DFT results

At the HSE06-D3(BJ)//r²SCAN+rVV10 level, the etch step (*O)Si(OH)3 + HCOOH(g) → *OH + Si(OCHO)(OH)3(g) (HCOOH breaking the last Si-O back bond; once the site has reacted with 1 H2O) on hydroxylated α-quartz SiO₂(0001) with 9.7 geminal silanols per nm² (A = 1.44 nm² per surface cell) (remark: r2SCAN+rVV10 missed its lab check on barriers) shows an activation energy from the adsorbed state of 2.35 eV, an energy of the transition state relative to the isolated reactants of 1.58 eV and an activation energy of the reverse reaction, measured from the adsorbed products of 1.80 eV.

At the HSE06-D3(BJ)//r²SCAN+rVV10 with a ωB97M-V cluster correction level, the etch step (*Si)2(*SiF)SiF + HCl(g) → (*Si)2SiClF + *SiHF (HCl breaking the Si-Si dimer bond) on (2×1) Si(100) with one fluorine atom chemisorbed on each atom of the surface dimers (1.18 nm² slab model) (remark: r2SCAN+rVV10 missed its lab check on barriers) shows an activation energy from the adsorbed state of 1.63 eV, an E(TS) − E(separated reactants) of 1.45 eV, a reverse activation barrier of 2.66 eV and an effective barrier (largest energy rise from an earlier to a later state along the pathway) of 1.63 eV.